First-principles data

## amorphous ternary oxide containing gallium and zinc in a mole ratio of 1 to 2, Zn atom (neighbours O at 1.86, 1.93, 2.15 and 2.16 Å; nearest metal Zn at 2.81 Å; 3.08 Å from the defect) at interstitial H (charge +1; as a hydroxyl; nearest metals Zn at 2.4 Å, Ga at 2.4 Å, Zn at 2.5 Å, Zn at 2.7 Å and Ga at 2.9 Å)
r2SCAN ΔSCF results
remark: not checked against measurements; a learned potential made the glass; without the cell's charged background, about 0.2 eV higher per unit of positive charge
ΔBE(Zn 2p) relative to the Zn mean in the defect-free film: 0.31 eV

## gas-phase formation of MoO$_{2}$FI and SiH$_{2}$FI from MoO$_{2}$F$_{2}$ and SiH$_{2}$I$_{2}$ via ligand exchange
PW6B95-D3(BJ)//ωB97X-D3(BJ) results
remark: not checked against measurements
reaction enthalpy ΔH$_{r}$ (298 K): -55.6 kJ/mol